Task: estimate the HSE06 on r2SCAN geometries result for an O atom (bonded to 3 Ga at 1.92 to 1.94 Å) in Ga₂O₃ in the amorphous state (no defects, quench #1) (remark: such values missed their lab check; a learned potential made the glass).
Answer: quadrupole coupling C_Q of ¹⁷O 5.98 MHz